First-principles data

orthorhombic ordered Ge$_{0.5}$Si$_{0.5}$O$_{2}$(010) surface [Cmmm, No. 65], 12.3 Å film by DFT-PBE -> ionization potential 7.76 eV
trigonal CdH$_{2}$O$_{2}$ [P-3m1, No. 164], 2D form, 4 layers by PBEsol+D3(BJ) -> hole effective mass m$_{h}$* harmonically averaged over directions 0.992 m0
hexagonal LiSnSr [P6$_{3}$/mmc, No. 194], indium on the tin site (In$_{\mathrm{Sn}}$), 8.33% In by vdW-DF2 -> electronic density of states near the Fermi level (within about 0.4 eV) 0.357 states/eV per atom
monoclinic NbO$_{5}$Ta(010) surface [Cm, No. 8], 5.8 Å film by DFT-PBEsol -> average nearest-neighbour interatomic distance 1.870 Å, film thickness measured between the outermost atomic centers 5.175 Å, separation of the closest pair of atoms 1.803 Å